- TbWC2 in #62: r2SCAN meta-GGA (remark: 4f levels left out) computed E_gap 0.00 eV
- AlSiO3 in #162: r2SCAN0 computed E_gap 7.90 eV